{"formula": "BCl3 on pristine β-Mo2N-type tetragonal W2N(001)", "case": "coverage 0.68 per nm², intact", "xc": "r2SCAN+rVV10", "remark": "the surface is metastable, as it has a lower form", "shortest interfacial Cl-W bond, adsorbate Cl to substrate W [Å]": 2.48, "shortest interfacial B-W bond, adsorbate B to substrate W [Å]": 2.29, "largest B-Cl bond length change, adsorbed minus free molecule [Å]": 0.308}